Q: What does rev-vdW-DF2 give for the reaction Rh(MeCp)* + O* → Rh* + cyclo[C(CH3)(O)CHCHCHCH]* on Rh(111) (remark: the saddle is only one stage's, and another may be higher; a much lower path may exist; DFT didn't follow the whole path)?
A: The stretched Rh-C bond length in the TS geometry (bond breaking) is 2.16 Å, the C-O separation at the saddle point for the nascent bond is 2.10 Å, the ν_imag of the transition state (magnitude, slab frozen) is 338 cm⁻¹, the net Bader charge on the adsorbate in the activated complex is -0.35 e and the ZPE(TS) − ZPE(reactant state) is -0.13 eV.